Computed values

DFT (r2SCAN) predicts that Ir3Te2Se4 [C2/m, No. 12] has an average interband ε₂ between 800 and 2500 nm of 13.
DFT (r2SCAN) gives Sc2Zn16In [R3m, No. 160] an average interband ε₂ between 800 and 2500 nm of 46.
DFT (r2SCAN) predicts that LaMg2Rh2 [P4/mbm, No. 127] has an average interband ε₂ between 800 and 2500 nm of 20.
r2SCAN+rVV10 gives La3SbTe2 [P-3m1, No. 164] an average interband ε₂ between 800 and 2500 nm of 1.4.